Computed values

Calculations on Mg8InBi6 (R-3) with r2SCAN+rVV10 yield an In 5s PDOS at EF (states/eV/In atom) of 0.93, an In 5p PDOS at EF (states/eV/In atom) of 0.028, a Bi 6s PDOS at EF (states/eV/Bi atom) of 0.007 and a Bi 6p PDOS at EF (states/eV/Bi atom) of 0.40.

With r2SCAN meta-GGA, we obtain for Sc2Mg5Zr (Amm2) a bare plasma frequency ωpl of 1.99 eV, an rms band velocity at the Fermi level of 2.49 ×10⁵ m/s, a ρ0 × λ of 33.2 ×10⁻¹⁶ Ω m², a min. plasma freq. of 1.83 eV, a Drude plasma energy (maximum over directions) of 2.18 eV and a ρ0λ along the best axis of 27.5 ×10⁻¹⁶ Ω m².

Calculations on C22H28N2O2S2 (C2, No. 5) with r2SCAN+rVV10 yield an elastic tensor component C44 of 5.9 GPa, an elastic tensor component C55 of 6.9 GPa, an elastic tensor component C66 of 6.2 GPa, an elastic tensor component C15 of 3.0 GPa, an elastic tensor component C25 of 1.2 GPa and an elastic tensor component C35 of 2.8 GPa.

With r2SCAN+rVV10, we obtain for Ca4Cl2Se3 (C2/m, No. 12) an energy separation ΔE to the next valence band of 0.00 eV.

With r2SCAN meta-GGA, we obtain for CuNi2Sc (P4/mmm, No. 123) an average volume per atom of 12.7 Å³/atom.

Calculations on Cr2Ni6Ru (C2/m, No. 12) with r2SCAN meta-GGA yield an abs(CQ) for Ru of 56.6 MHz and a highest Ru NQR frequency of 16.6 MHz.

With r2SCAN meta-GGA, we obtain for Sc4In3Al (P4/mmm) a R(450 nm) of 49 %, a R(550 nm) of 47 %, a R(633 nm) of 48 % and a R(650 nm) of 48 %.

Calculations on CuNi2Sr2 (R-3m, No. 166) with r2SCAN+rVV10 yield a bare conduction-electron plasma energy Ep of 3.63 eV, a lowest principal unscreened plasma frequency of 2.86 eV, a lowest plasmon excitation energy of 6.41 eV, a −ε′/ε″ (633 nm) of 0.42, a solar absorptivity of the opaque material of 42 % and a daylight transmittance of a 10 nm film of 48 %.

Calculations on Ba2GePt4Sn3 (P-4m2, No. 115) with r2SCAN meta-GGA yield an abs(CQ) for Ge of 32.8 MHz and a highest Ge NQR frequency of 5.47 MHz.

Calculations on Ti5MnSb2 (I4/mcm) with r2SCAN meta-GGA yield a μ0M of 0.11 T and a spin polarisation at the Fermi level of 23 %.

With r2SCAN+rVV10, we obtain for AgPu2RbTe4 (Cmcm, No. 63) a net spin moment of 0.00 μ_B/atom.

With r2SCAN meta-GGA, we obtain for Ag3Ca4Si (R-3m, No. 166) a width of the hyperbolic region of 0.00 eV and a ⟨ε2^inter⟩ (800–2500 nm) of 28.

With HSE06 hybrid DFT, we obtain for BaZrCl6 (C2/c) a calculated smallest direct gap of 4.73 eV and a calculated electronic band gap Eg with SOC included of 4.66 eV.

Calculations on Mg2Pd3Sc2 (R-3m, No. 166) with r2SCAN meta-GGA yield a CIELAB lightness L* of 78, an a* coordinate in CIELAB color space of 8, a CIELAB b* of 12 and a chroma C* of 14.

Calculations on Ac2BrNS (C2/m, No. 12) with r2SCAN+rVV10 yield a hull distance of 23 meV atom⁻¹, a cohesive energy per atom of 5.56 eV/atom, a density of 6.84 g/cm³ and a SOC-corrected formation energy of -2.146 eV/atom.

With r2SCAN meta-GGA, we obtain for Al4Ba3Cu4 (I-43m, No. 217) an Im ε_inter at ħω = 0.5 eV of 47, an Im ε_inter at ħω = 0.75 eV of 51, an Im ε_inter at ħω = 1 eV of 39, an Im ε_inter at ħω = 1.25 eV of 35, an Im ε_inter at ħω = 1.5 eV of 21 and an Im ε_inter at ħω = 2 eV of 16.